Relaxed structures from a DFT study of these cases:
- MoO2Cl2 adsorbed on a full inhibitor layer of isopropanol (bound by iPrOH → C3H7O* + ½ H2; 5.0 per nm²) on bare TiN(100)
- the reaction MoO2Cl2 → MoO2Cl* + Cl* at a full inhibitor layer of isopropanol (bound by iPrOH → C3H7O* + ½ H2; 5.0 per nm²) on bare TiN(100)
- the reaction [C3H7O]* + MoO2Cl2 → Cl* + [C3H7O]MoO2Cl at a full inhibitor layer of isopropanol (bound by iPrOH → C3H7O* + ½ H2; 5.0 per nm²) on bare TiN(100)
- MoO2Cl2 adsorbed on a full inhibitor layer of isopropanol (bound by iPrOH → C3H7O* + ½ H2; 5.0 per nm²), less one molecule per cell, on bare TiN(100)
- the reaction [C3H7O]* + MoO2Cl2 → Cl* + [C3H7O]MoO2Cl at a full inhibitor layer of isopropanol (bound by iPrOH → C3H7O* + ½ H2; 5.0 per nm²), less one molecule per cell, on bare TiN(100)
- the reaction MoO2Cl2 → MoO2Cl2* (between the inhibitors) at a full inhibitor layer of isopropanol (bound by iPrOH → C3H7O* + ½ H2; 5.0 per nm²), less one molecule per cell, on bare TiN(100)

They can include metastable forms and reference structures, such as a clean host or a free molecule. Learned potentials proposed many of the starting structures, and made any amorphous part.

A slab (C27Cl2H63MoN80O11Ti80, net moment 1 μB), relaxed in r2SCAN+rVV10 with the first 80 atoms held:
264
Lattice="13.3585 0 0 0 13.3585 0 0 0 27.5" pbc="T T F"
N 0 0 6
N 6.679 0 6
Ti 4.676 0.668 6
Ti 11.355 0.668 6
N 2.672 1.336 6
N 9.351 1.336 6
Ti 0.668 2.004 6
Ti 7.347 2.004 6
N 5.343 2.672 6
N 12.023 2.672 6
Ti 3.34 3.34 6
Ti 10.019 3.34 6
N 1.336 4.008 6
N 8.015 4.008 6
Ti 6.011 4.676 6
Ti 12.691 4.676 6
N 4.008 5.343 6
N 10.687 5.343 6
Ti 2.004 6.011 6
Ti 8.683 6.011 6
N 0 6.679 6
N 6.679 6.679 6
Ti 4.676 7.347 6
Ti 11.355 7.347 6
N 2.672 8.015 6
N 9.351 8.015 6
Ti 0.668 8.683 6
Ti 7.347 8.683 6
N 5.343 9.351 6
N 12.023 9.351 6
Ti 3.34 10.019 6
Ti 10.019 10.019 6
N 1.336 10.687 6
N 8.015 10.687 6
Ti 6.011 11.355 6
Ti 12.691 11.355 6
N 4.008 12.023 6
N 10.687 12.023 6
Ti 2.004 12.691 6
Ti 8.683 12.691 6
Ti 0 0 8.112
Ti 6.679 0 8.112
N 4.676 0.668 8.112
N 11.355 0.668 8.112
Ti 2.672 1.336 8.112
Ti 9.351 1.336 8.112
N 0.668 2.004 8.112
N 7.347 2.004 8.112
Ti 5.343 2.672 8.112
Ti 12.023 2.672 8.112
N 3.34 3.34 8.112
N 10.019 3.34 8.112
Ti 1.336 4.008 8.112
Ti 8.015 4.008 8.112
N 6.011 4.676 8.112
N 12.691 4.676 8.112
Ti 4.008 5.343 8.112
Ti 10.687 5.343 8.112
N 2.004 6.011 8.112
N 8.683 6.011 8.112
Ti 0 6.679 8.112
Ti 6.679 6.679 8.112
N 4.676 7.347 8.112
N 11.355 7.347 8.112
Ti 2.672 8.015 8.112
Ti 9.351 8.015 8.112
N 0.668 8.683 8.112
N 7.347 8.683 8.112
Ti 5.343 9.351 8.112
Ti 12.023 9.351 8.112
N 3.34 10.019 8.112
N 10.019 10.019 8.112
Ti 1.336 10.687 8.112
Ti 8.015 10.687 8.112
N 6.011 11.355 8.112
N 12.691 11.355 8.112
Ti 4.008 12.023 8.112
Ti 10.687 12.023 8.112
N 2.004 12.691 8.112
N 8.683 12.691 8.112
N 6.681 0 10.211
Ti 4.682 0.71 10.2
Ti 11.368 0.68 10.236
N 2.668 1.339 10.211
Ti 0.658 2 10.236
Ti 7.356 2.024 10.219
Ti 3.343 3.341 10.234
Ti 10.028 3.34 10.246
N 8.018 4.016 10.226
Ti 6.009 4.685 10.236
N 4.002 5.356 10.242
Ti 8.687 6.009 10.235
Ti 11.378 7.325 10.241
N 9.349 8.014 10.232
Ti 0.649 8.662 10.249
Ti 7.305 8.668 10.223
Ti 3.354 9.963 10.215
Ti 10.048 10.001 10.23
N 1.342 10.678 10.23
N 8.029 10.686 10.22
Ti 6.013 11.322 10.204
Ti 12.688 11.352 10.228
N 4.001 12.021 10.229
N 10.689 12.024 10.226
Ti 1.97 12.708 10.211
Ti 8.702 12.725 10.213
N 9.359 1.344 10.262
N 5.349 2.683 10.261
N 12.025 2.679 10.258
N 1.339 4.011 10.288
Ti 12.679 4.683 10.254
N 10.68 5.343 10.267
Ti 1.994 6.04 10.262
N 0.002 6.668 10.282
N 6.673 6.68 10.27
Ti 4.679 7.374 10.256
N 2.665 8.013 10.277
N 12.028 9.343 10.267
N 5.342 9.353 10.272
N 13.351 13.357 10.264
Ti 6.683 0.022 12.18
Ti 2.677 1.323 12.227
Ti 7.997 4.006 12.248
Ti 9.362 8.021 12.218
Ti 1.335 10.713 12.214
Ti 7.999 10.711 12.212
Ti 4.028 12.02 12.185
Ti 10.691 12.021 12.215
N 4.678 0.648 12.294
N 11.357 0.658 12.328
N 0.669 1.982 12.311
N 7.35 1.996 12.294
Ti 12.027 2.684 12.344
N 3.366 3.339 12.325
N 10.009 3.338 12.309
N 12.669 4.649 12.289
N 6.008 4.669 12.31
Ti 4.019 5.331 12.251
N 2.022 6.008 12.334
N 8.654 6.032 12.301
N 11.331 7.331 12.334
N 4.668 7.376 12.326
N 0.655 8.689 12.337
N 7.358 8.694 12.32
N 3.349 10.047 12.327
N 10.021 10.026 12.324
N 12.696 11.35 12.31
N 6.013 11.393 12.291
N 2.021 12.686 12.29
N 8.679 12.688 12.324
Ti 1.383 3.96 12.406
Ti 5.356 2.649 12.54
Ti 13.341 6.621 12.487
Ti 9.353 1.316 12.575
Ti 6.662 6.712 12.58
Ti 12.032 9.346 12.598
Ti 5.369 9.404 12.606
Ti -0.001 13.347 12.561
Ti 10.614 5.342 12.672
Ti 2.656 8.059 12.67
H 3.447 1.723 14.227
H 8.454 10.203 14.203
H 8.452 3.212 14.312
H 3.614 5.863 14.305
H 1.689 1.125 14.403
O 9.282 1.278 14.39
O 5.425 2.477 14.378
H 7.634 4.878 14.372
O 10.283 5.305 14.443
O 13.306 6.19 14.366
O 6.457 6.652 14.401
O 2.581 8.19 14.442
H 9.261 8.355 14.387
O 11.91 9.384 14.411
O 5.614 9.616 14.436
H 1.751 10.642 14.436
O 0.106 13.162 14.386
O 1.49 3.803 14.486
H 7.292 11.566 14.502
H 6.175 13.159 14.483
H 10.301 12.201 14.59
H 4.891 4.613 14.722
H 2.45 12.262 14.726
C 2.557 1.61 14.851
Cl 12.117 2.909 14.894
C 8.22 4.111 14.886
C 7.75 10.667 14.906
C 4.385 5.533 15.021
H 10.327 10.401 15.134
C 1.75 11.518 15.102
H 11.407 0.077 15.223
H 10.504 7.378 15.212
H 4.881 7.608 15.233
H 12.97 11.365 15.189
C 5.38 6.641 15.329
C 9.94 8.306 15.253
C 0.375 12.141 15.327
H 4.666 0.021 15.355
C 5.729 0.261 15.371
C 6.004 1.755 15.438
H 7.089 1.871 15.361
C 2.149 2.935 15.444
H 7.13 8.681 15.407
C 10.87 9.485 15.357
C 6.684 9.681 15.359
C 10.49 12.887 15.427
C 9.476 4.729 15.465
C 9.336 0.494 15.554
H 0.193 7.925 15.566
H 8.393 13.293 15.623
H 2.871 0.948 15.66
H 7.571 3.778 15.693
Mo 0.253 4.935 15.657
H 8.386 10.974 15.736
H 3.034 3.483 15.772
C 2.337 8.124 15.842
H 10.088 3.953 15.926
H 3.791 5.309 15.907
H 3.863 9.648 15.954
H 2.142 11.126 16.036
H 8.312 6.407 16.106
H 2.526 7.09 16.113
H 9.27 8.281 16.111
H 0.704 9.508 16.129
C 0.903 8.442 16.199
H 6.185 13.129 16.233
H 10.612 12.274 16.323
H 0.54 1.862 16.443
C 9.038 5.719 16.528
O 1.555 5.448 16.595
C 3.294 9.016 16.63
C 1.302 2.592 16.685
H 5.648 11.008 16.728
C 9.48 1.347 16.807
H 10.435 1.874 16.803
C 5.538 2.317 16.775
H 5.665 3.399 16.805
C 5.869 6.47 16.76
C 11.377 9.572 16.791
C 6.242 10.092 16.762
C 0.307 12.664 16.758
H 4.482 2.098 16.946
H 8.679 2.084 16.879
H 6.332 5.493 16.901
H 12.13 10.349 16.906
H 12.781 13.276 16.928
H 9.865 6.262 16.963
H 6.594 7.231 17.045
H 1.191 13.254 16.998
H 11.796 8.62 17.118
H 0.831 3.415 17.238
H 0.74 8.133 17.235
H 3.992 8.413 17.203
H 8.553 5.154 17.329
H 5.66 9.326 17.257
H 2.754 9.642 17.344
H 1.99 2.169 17.422
Cl 12.065 5.401 17.37
H 5.015 6.536 17.438
H 10.536 9.817 17.446
H 7.128 10.28 17.374
H 0.284 11.818 17.45
H 6.112 1.877 17.594
H 9.434 0.706 17.691

A slab (C24ClH56N80O8Ti80), relaxed in r2SCAN+rVV10 with the first 80 atoms held:
249
Lattice="13.3585 0 0 0 13.3585 0 0 0 27.5" pbc="T T F"
N 0 0 6
N 6.679 0 6
Ti 4.676 0.668 6
Ti 11.355 0.668 6
N 2.672 1.336 6
N 9.351 1.336 6
Ti 0.668 2.004 6
Ti 7.347 2.004 6
N 5.343 2.672 6
N 12.023 2.672 6
Ti 3.34 3.34 6
Ti 10.019 3.34 6
N 1.336 4.008 6
N 8.015 4.008 6
Ti 6.011 4.676 6
Ti 12.691 4.676 6
N 4.008 5.343 6
N 10.687 5.343 6
Ti 2.004 6.011 6
Ti 8.683 6.011 6
N 0 6.679 6
N 6.679 6.679 6
Ti 4.676 7.347 6
Ti 11.355 7.347 6
N 2.672 8.015 6
N 9.351 8.015 6
Ti 0.668 8.683 6
Ti 7.347 8.683 6
N 5.343 9.351 6
N 12.023 9.351 6
Ti 3.34 10.019 6
Ti 10.019 10.019 6
N 1.336 10.687 6
N 8.015 10.687 6
Ti 6.011 11.355 6
Ti 12.691 11.355 6
N 4.008 12.023 6
N 10.687 12.023 6
Ti 2.004 12.691 6
Ti 8.683 12.691 6
Ti 0 0 8.112
Ti 6.679 0 8.112
N 4.676 0.668 8.112
N 11.355 0.668 8.112
Ti 2.672 1.336 8.112
Ti 9.351 1.336 8.112
N 0.668 2.004 8.112
N 7.347 2.004 8.112
Ti 5.343 2.672 8.112
Ti 12.023 2.672 8.112
N 3.34 3.34 8.112
N 10.019 3.34 8.112
Ti 1.336 4.008 8.112
Ti 8.015 4.008 8.112
N 6.011 4.676 8.112
N 12.691 4.676 8.112
Ti 4.008 5.343 8.112
Ti 10.687 5.343 8.112
N 2.004 6.011 8.112
N 8.683 6.011 8.112
Ti 0 6.679 8.112
Ti 6.679 6.679 8.112
N 4.676 7.347 8.112
N 11.355 7.347 8.112
Ti 2.672 8.015 8.112
Ti 9.351 8.015 8.112
N 0.668 8.683 8.112
N 7.347 8.683 8.112
Ti 5.343 9.351 8.112
Ti 12.023 9.351 8.112
N 3.34 10.019 8.112
N 10.019 10.019 8.112
Ti 1.336 10.687 8.112
Ti 8.015 10.687 8.112
N 6.011 11.355 8.112
N 12.691 11.355 8.112
Ti 4.008 12.023 8.112
Ti 10.687 12.023 8.112
N 2.004 12.691 8.112
N 8.683 12.691 8.112
Ti 4.698 0.703 10.2
Ti 11.37 0.684 10.248
N 2.671 1.337 10.222
Ti 0.638 1.977 10.207
Ti 7.346 2.02 10.231
Ti 3.371 3.336 10.223
Ti 10.038 3.322 10.247
N 8.022 4.014 10.238
Ti 6.003 4.684 10.242
Ti 12.651 4.676 10.22
N 4.006 5.35 10.236
Ti 8.69 6.014 10.242
Ti 2.023 6.05 10.232
N 0.001 6.674 10.234
Ti 11.353 7.347 10.235
Ti 4.688 7.361 10.248
N 9.341 8.018 10.234
Ti 0.641 8.689 10.23
Ti 7.31 8.66 10.228
Ti 3.355 9.96 10.207
Ti 10.043 10.003 10.239
N 1.34 10.682 10.232
N 8.026 10.687 10.237
Ti 6.012 11.329 10.208
Ti 12.678 11.363 10.231
N 4.002 12.02 10.234
N 10.685 12.029 10.236
Ti 1.974 12.695 10.203
Ti 8.706 12.735 10.225
N 6.686 13.357 10.224
N 9.358 1.346 10.272
N 5.352 2.681 10.266
N 12.027 2.675 10.269
N 1.337 4.01 10.256
N 10.678 5.342 10.269
N 6.677 6.674 10.274
N 2.667 8.014 10.275
N 5.344 9.351 10.272
N 12.021 9.352 10.265
N 13.353 13.35 10.266
Ti 6.689 0.017 12.197
Ti 2.681 1.338 12.198
Ti 1.327 3.996 12.228
Ti 8.004 4.021 12.233
Ti 4.003 5.313 12.248
Ti 0 6.683 12.231
Ti 9.357 8.006 12.234
Ti 1.327 10.682 12.206
Ti 7.994 10.702 12.219
Ti 4.018 12.018 12.195
Ti 10.691 12.035 12.233
N 4.672 0.65 12.312
N 11.371 0.664 12.343
N 0.708 1.979 12.266
N 7.349 2.007 12.324
N 10.022 3.334 12.336
N 6.01 4.664 12.321
N 12.704 4.699 12.29
N 1.994 5.992 12.326
N 8.661 6.02 12.333
N 11.35 7.342 12.325
N 4.66 7.356 12.316
N 0.645 8.696 12.323
N 7.356 8.689 12.328
N 3.327 10.034 12.329
N 10.009 10.031 12.344
N 12.692 11.345 12.319
N 6.015 11.392 12.3
N 2.028 12.682 12.292
N 8.676 12.691 12.342
Ti 12.063 2.661 12.411
N 3.331 3.332 12.36
Ti 9.354 1.35 12.621
Ti 5.339 2.643 12.59
Ti 10.699 5.33 12.595
Ti 6.654 6.695 12.614
Ti 2.663 8.017 12.594
Ti 5.341 9.385 12.553
Ti 11.999 9.359 12.612
Ti 0.049 13.34 12.609
O 9.309 1.293 14.434
O 5.382 2.52 14.413
O 10.594 5.253 14.387
H 3.653 5.792 14.389
O 6.423 6.659 14.424
O 2.522 7.952 14.395
H 9.099 8.427 14.415
O 11.835 9.321 14.437
O 5.463 9.572 14.367
O 0.206 13.176 14.389
H 8.164 10.308 14.461
H 8.125 3.919 14.6
H 10.2 12.095 14.585
Cl 12.665 2.839 14.743
H 0.891 5.823 14.747
H 13.238 7.322 14.728
H 5.728 13.245 14.666
H 4.955 4.583 14.792
H 2.174 11.243 14.767
H 7.046 11.659 14.848
H 10.321 7.248 15.002
C 4.423 5.476 15.112
H 2.702 12.91 15.062
H 11.428 13.301 15.078
C 9.822 8.192 15.212
C 7.444 10.707 15.19
H 7.088 1.913 15.337
H 10.367 3.448 15.27
H 8.171 5.557 15.297
C 0.624 6.736 15.285
H 4.834 7.57 15.301
H 10.288 10.27 15.347
C 8.539 4.54 15.411
C 10.051 4.477 15.439
C 5.384 6.627 15.39
C 10.822 9.319 15.421
C 2.08 12.098 15.445
C 10.502 12.805 15.368
C 6.002 1.88 15.503
C 6.332 9.7 15.455
C 5.555 0.433 15.599
C 9.41 0.477 15.574
C 1.852 7.591 15.576
H 6.81 8.728 15.617
C 0.647 12.591 15.586
H 8.443 13.327 15.706
H 4.484 0.385 15.806
H 0.792 9.447 15.782
H 13.347 11.732 15.793
H 3.851 5.206 16.004
H 9.194 8.061 16.098
H 8.032 10.884 16.095
H 0.139 6.425 16.212
H 2.551 6.995 16.18
H 8.129 4.111 16.328
H 10.674 12.219 16.274
C 1.506 8.849 16.351
H 2.47 11.782 16.414
H 6.088 13.278 16.402
H 1.19 1.091 16.531
H 2.408 9.434 16.523
H 5.027 11.041 16.526
C 0.534 0.239 16.721
H 10.657 1.815 16.713
H 11.712 4.921 16.716
C 5.522 10.081 16.687
H 12.876 0.622 16.801
C 9.689 1.319 16.81
C 5.658 2.604 16.794
H 5.964 3.646 16.75
C 10.624 4.953 16.764
C 5.967 6.516 16.795
C 11.443 9.231 16.807
H 8.917 2.079 16.941
H 11.946 8.271 16.94
H 4.755 9.328 16.874
H 4.578 2.572 16.963
H 6.446 5.552 16.954
H 10.303 5.971 16.997
H 6.712 7.291 16.979
H 12.174 10.027 16.954
H 1.058 8.598 17.316
H 5.17 6.629 17.533
H 6.158 2.13 17.641
H 10.295 4.295 17.572
H 10.669 9.325 17.572
H 6.158 10.157 17.573
H 9.703 0.684 17.699
H 0.818 13.13 17.666

A molecule (C3ClH7MoO3), relaxed in r2SCAN+rVV10:
15
C3ClH7MoO3
C 0.018 -1.421 0.677
C -0.475 0.001 0.851
C -1.732 0.301 0.063
O 0.56 0.934 0.456
H 0.177 -1.643 -0.381
H 0.95 -1.579 1.22
H -0.725 -2.122 1.06
H -0.633 0.219 1.911
H -2.035 1.339 0.199
H -1.566 0.115 -1
H -2.543 -0.345 0.401
Mo 1.632 1.071 -1.043
O 1.799 2.7 -1.442
O 0.906 0.273 -2.341
Cl 3.667 0.154 -0.632

A slab (C24Cl2H56MoN80O10Ti80), relaxed in r2SCAN+rVV10 with the first 80 atoms held:
253
Lattice="13.3585 0 0 0 13.3585 0 0 0 27.5" pbc="T T F"
N 0 0 6
N 6.679 0 6
Ti 4.676 0.668 6
Ti 11.355 0.668 6
N 2.672 1.336 6
N 9.351 1.336 6
Ti 0.668 2.004 6
Ti 7.347 2.004 6
N 5.343 2.672 6
N 12.023 2.672 6
Ti 3.34 3.34 6
Ti 10.019 3.34 6
N 1.336 4.008 6
N 8.015 4.008 6
Ti 6.011 4.676 6
Ti 12.691 4.676 6
N 4.008 5.343 6
N 10.687 5.343 6
Ti 2.004 6.011 6
Ti 8.683 6.011 6
N 0 6.679 6
N 6.679 6.679 6
Ti 4.676 7.347 6
Ti 11.355 7.347 6
N 2.672 8.015 6
N 9.351 8.015 6
Ti 0.668 8.683 6
Ti 7.347 8.683 6
N 5.343 9.351 6
N 12.023 9.351 6
Ti 3.34 10.019 6
Ti 10.019 10.019 6
N 1.336 10.687 6
N 8.015 10.687 6
Ti 6.011 11.355 6
Ti 12.691 11.355 6
N 4.008 12.023 6
N 10.687 12.023 6
Ti 2.004 12.691 6
Ti 8.683 12.691 6
Ti 0 0 8.112
Ti 6.679 0 8.112
N 4.676 0.668 8.112
N 11.355 0.668 8.112
Ti 2.672 1.336 8.112
Ti 9.351 1.336 8.112
N 0.668 2.004 8.112
N 7.347 2.004 8.112
Ti 5.343 2.672 8.112
Ti 12.023 2.672 8.112
N 3.34 3.34 8.112
N 10.019 3.34 8.112
Ti 1.336 4.008 8.112
Ti 8.015 4.008 8.112
N 6.011 4.676 8.112
N 12.691 4.676 8.112
Ti 4.008 5.343 8.112
Ti 10.687 5.343 8.112
N 2.004 6.011 8.112
N 8.683 6.011 8.112
Ti 0 6.679 8.112
Ti 6.679 6.679 8.112
N 4.676 7.347 8.112
N 11.355 7.347 8.112
Ti 2.672 8.015 8.112
Ti 9.351 8.015 8.112
N 0.668 8.683 8.112
N 7.347 8.683 8.112
Ti 5.343 9.351 8.112
Ti 12.023 9.351 8.112
N 3.34 10.019 8.112
N 10.019 10.019 8.112
Ti 1.336 10.687 8.112
Ti 8.015 10.687 8.112
N 6.011 11.355 8.112
N 12.691 11.355 8.112
Ti 4.008 12.023 8.112
Ti 10.687 12.023 8.112
N 2.004 12.691 8.112
N 8.683 12.691 8.112
N 0.002 0.001 10.237
Ti 4.672 0.689 10.218
Ti 11.32 0.68 10.202
N 2.67 1.335 10.218
Ti 0.689 2.044 10.211
Ti 7.356 2.014 10.226
N 12.025 2.675 10.226
Ti 3.343 3.345 10.231
Ti 10.016 3.344 10.235
N 8.014 4.013 10.237
Ti 6.011 4.689 10.239
Ti 12.689 4.686 10.232
N 4.011 5.356 10.243
Ti 2.006 6.013 10.249
Ti 8.687 6.01 10.24
N 0.005 6.683 10.23
Ti 11.361 7.339 10.236
N 9.345 8.014 10.236
Ti 0.672 8.689 10.248
Ti 7.31 8.651 10.224
Ti 10.044 10.002 10.21
N 8.013 10.685 10.24
Ti 5.963 11.333 10.213
Ti 12.691 11.32 10.211
N 10.688 12.02 10.217
Ti 2.035 12.666 10.218
Ti 8.694 12.723 10.208
N 6.675 13.355 10.229
N 9.347 1.345 10.261
N 5.347 2.678 10.26
N 1.34 4.019 10.263
N 10.686 5.342 10.268
N 6.677 6.675 10.271
Ti 4.683 7.376 10.258
N 2.671 8.013 10.279
N 12.025 9.342 10.266
N 5.34 9.352 10.288
Ti 3.344 9.992 10.257
N 1.344 10.682 10.255
N 4.002 12.019 10.264
Ti 0.001 0.001 12.196
Ti 6.692 0.009 12.2
Ti 2.654 1.343 12.225
Ti 12.026 2.669 12.209
Ti 8.011 3.997 12.232
Ti 4.02 5.334 12.24
Ti 13.348 6.685 12.244
Ti 9.363 8.003 12.229
Ti 8.024 10.695 12.207
Ti 10.69 12.028 12.198
N 4.681 0.667 12.29
N 11.373 0.667 12.3
N 0.653 1.994 12.309
N 7.359 1.992 12.319
N 3.353 3.342 12.32
N 10.02 3.325 12.337
N 6.016 4.671 12.32
N 12.702 4.666 12.321
N 2.004 6 12.315
N 8.682 6.009 12.336
N 11.347 7.336 12.331
N 0.644 8.686 12.317
N 7.37 8.686 12.321
N 9.998 10.03 12.314
Ti 1.307 10.698 12.317
N 6.033 11.393 12.277
N 12.681 11.377 12.313
N 1.972 12.709 12.308
N 8.682 12.678 12.34
N 4.681 7.36 12.356
N 3.331 10.007 12.354
Ti 4.001 12.054 12.472
Ti 9.38 1.3 12.592
Ti 5.335 2.654 12.555
Ti 1.34 3.995 12.595
Ti 10.689 5.327 12.607
Ti 5.366 9.388 12.57
Ti 11.992 9.38 12.564
Ti 6.695 6.679 12.65
Ti 2.654 8.01 12.65
H 0.034 6.14 14.34
O 9.504 1.106 14.412
H 3.059 1.352 14.35
O 5.394 2.553 14.366
O 1.476 3.834 14.399
O 10.715 5.183 14.405
O 2.426 7.807 14.428
O 11.801 9.468 14.364
O 5.675 9.724 14.373
H 7.627 10.388 14.418
O 3.877 12.156 14.352
H 3.927 5.978 14.462
O 6.63 6.617 14.463
H 8.082 3.067 14.576
H 9.239 8.246 14.577
H 11.577 12.487 14.556
H 1.289 1.285 14.779
H 12.288 3.011 14.791
H 13.193 7.903 14.785
H 6.114 12.407 14.792
Cl 1.13 10.83 14.941
H 5.03 4.653 14.985
C 2.278 1.64 15.073
C 0.244 6.938 15.073
H 10.67 7.329 15.123
C 6.721 10.32 15.084
H 9.201 12.58 15.114
H 6.727 1.251 15.193
H 3.302 3.491 15.221
H 9.91 3.479 15.167
C 2.276 3.136 15.34
H 7.024 4.276 15.339
C 4.597 5.614 15.252
H 2.121 6.005 15.314
C 10.034 8.184 15.339
H 10.203 10.334 15.278
C 9.784 0.12 15.38
H 11.884 0.64 15.424
C 6.29 2.241 15.406
C 7.412 3.263 15.417
C 1.727 7.021 15.385
C 10.861 9.457 15.409
C 11.263 13.1 15.408
C 10.628 4.248 15.46
C 5.679 6.638 15.522
H 5.24 7.642 15.539
C 6.448 11.735 15.579
C 11.965 3.575 15.675
Mo 3.262 11.234 15.82
H 12.745 4.303 15.882
H 7.408 8.471 15.892
H 2.564 1.09 15.968
H 13.049 6.595 15.951
H 7.359 12.127 16.036
H 3.971 5.48 16.136
H 8.016 3.186 16.32
H 9.512 7.999 16.278
C 7.131 9.453 16.255
H 11.484 12.514 16.302
H 5.69 11.734 16.375
H 11.903 2.87 16.508
H 9.197 5.459 16.522
O 3.861 9.844 16.552
H 8.28 0.864 16.747
H 4.74 1.428 16.674
C 5.54 2.168 16.726
C 10.142 4.952 16.716
C 11.575 9.574 16.749
H 12.27 10.413 16.745
C 9.338 0.605 16.75
C 1.817 3.421 16.762
C 1.964 7.553 16.786
H 7.981 9.896 16.779
H 1.681 4.492 16.924
C 6.325 6.346 16.877
H 1.512 8.539 16.91
H 6.291 9.362 16.944
H 9.909 1.491 17.04
H 0.88 2.912 16.986
H 5.104 3.139 16.973
H 6.491 5.279 17.025
H 10.874 5.692 17.049
H 7.279 6.855 16.993
H 3.028 7.65 16.993
H 12.144 8.666 16.958
H 6.215 1.883 17.536
H 2.569 3.056 17.464
H 9.993 4.232 17.524
H 1.517 6.871 17.514
H 9.502 13.188 17.501
H 10.847 9.715 17.552
Cl 2.498 12.556 17.584
H 5.659 6.696 17.669
